DFT results

## GaN, In dopant on a Ga site adjacent to a Ca dopant on a Ga site, charge 0, spin 1/2, about C1 symmetry, nucleus: Ga with 4 N at 1.93 to 1.96 Å, 1.96 Å from the atom with the most spin
PBEsol on HSE06 geometries results
remark: the isotropic part lacks core polarization
isotropic hyperfine parameter a(⁶⁹Ga): -54.6 MHz
axial hyperfine coupling constant b of ⁶⁹Ga (with A∥ = a + 2b): 2.24 MHz

## β-Ga2O3, Ge dopant on a Ga site adjacent to a Be dopant on a Ga site, charge +1, spin 1/2, on the Ga site with 4 O at a mean 1.84 Å and the Ga site with 4 O at a mean 1.84 Å, about C1 symmetry, nucleus: Ga with 4 O at 1.84 to 1.87 Å, 3.35 Å from the atom with the most spin
DD-PBE0 on HSE06 geometries results
remark: the isotropic part lacks core polarization
isotropic hyperfine parameter a(⁶⁹Ga): -3.67 MHz
axial hyperfine coupling constant b of ⁶⁹Ga (with A∥ = a + 2b): 0.41 MHz